Computed values

crystal, symmetry, method, remark, elastic stiffness constant C33 [GPa], elastic stiffness constant C44 [GPa], elastic stiffness constant C66 [GPa], experimental value
Cr2GaC, P63/mmc, revPBE, -, 293, 114, 111, -
RbCaF3, Pm-3m, PBEsol, -, 115, 19.9, 19.9, -
α-NiS, "P63/mmc, hexagonal", HSE06, -, 184, 45.9, 55.6, -
rock salt SnTe, -, HSE06, "perhaps up to 10% too high, since a strain may close the gap in r²SCAN, which corrects its k-mesh", 128, 18.5, 18.5, "C44 = 9.7 GPa (rock salt, 293 K)"
Cr, Im-3m, optB88-vdW, -, 451, 92.6, 92.6, C44 = 101 GPa (single crystal)
orthorhombic perovskite OsNaO3, -, r2SCAN+rVV10, -, 270, 72.6, 80.1, -
Pb4FeSb6S14, P21/c, r2SCAN+rVV10, -, 59.9, 23.7, 12.3, -
AlTi2N MAX phase, -, PBEsol, -, 302, 134, 128, -